Computed values

At the DFT (PBEsol) level, NiAs-type MgTe (P6$_{3}$/mmc) shows a bulk modulus of 50 GPa.
According to DFT (PBEsol), trigonal BeZn$_{2}$Se$_{3}$ (P3m1) has a bulk modulus of 69 GPa.
According to WC, Mg2SeS (P-4m2) has a bulk modulus of 53 GPa.
According to hybrid DFT (HSE06), CaMg2Au3 (P4/mmm) has a bulk modulus of 71 GPa.
According to hybrid DFT (HSE06), triclinic La$_{4}$AlGa$_{3}$O$_{12}$ (P$\bar{1}$) has a bulk modulus of 180 GPa.
According to PET-OMAD-S (machine-learned potential), tetragonal La$_{2}$Pt$_{2}$Mg (P4/mbm) has a bulk modulus of 73 GPa.
At the MACE-MPA-0 (machine-learned potential) level, hexagonal ZrNiCuAl (P$\bar{6}$m2) shows a bulk modulus of 138 GPa.
According to hybrid DFT (HSE06), tetragonal Hf$_{2}$FePtSb$_{2}$ (I$\bar{4}$2d) has a bulk modulus of 158 GPa.